Simulation summary

InGa3As3Sb (space group Pmm2)
functional: PET-OMat-S (machine-learned potential)
remark: without LO-TO splitting
top zone-centre optical mode: 244 cm⁻¹